Simulation summary

Q: What does PBEsol+SOC give for tetragonal LuMgTi₄Co₆ (I4/mmm, No. 139)?
A: The magnetic moment per atom is 0.23 μB/atom.